Simulation summary

Compound	System	Functional	Remark	Result
amorphous InZnO_x (In/Zn = 1/1)	In atom (bonded to 6 O at 2.14 to 2.36 Å), pristine, quenched model 1	LAK on r2SCAN geometries	such values missed their lab check, which had only other elements; a learned potential made the glass	nuclear quadrupole interaction constant C_Q(¹¹⁵In) -187 MHz
amorphous In-Ga-Zn oxide (In:Ga:Zn = 2:1:1)	In atom (neighbours O at 2.10, 2.14, 2.19 and 2.25 Å; H at 1.83 Å; nearest metal Ga at 3.17 Å; 1.83 Å from the defect) at an O vacancy holding one H (charge +1; as H on metal; the missing O was bonded to 2 In and 1 Ga; nearest metals In at 2.1 Å, In at 2.1 Å, Ga at 2.8 Å, Zn at 3.7 Å and Ga at 3.9 Å)	r2SCAN	such values missed their lab check, which had only other elements; a learned potential made the glass; includes a lasting rearrangement of the glass	nuclear quadrupole interaction constant C_Q(¹¹⁵In) -166 MHz; asymmetry parameter of the nuclear quadrupole interaction 0.38
amorphous phase of InGaZnO4 (270 K/ps quench)	In atom (bonded to 5 O at 2.02 to 2.23 Å), pristine, quenched model 6	r2SCAN	such values missed their lab check, which had only other elements; a learned potential made the glass	nuclear quadrupole interaction constant C_Q(¹¹⁵In) -283 MHz; asymmetry parameter of the nuclear quadrupole interaction 0.44
amorphous In-Ga-Zn oxide (In:Ga:Zn = 10:1:1)	In atom (bonded to 6 O at 2.11 to 2.23 Å), defect-free, quenched sample 3	LAK on r2SCAN geometries	such values missed their lab check, which had only other elements; a learned potential made the glass	nuclear quadrupole interaction constant C_Q(¹¹⁵In) 146 MHz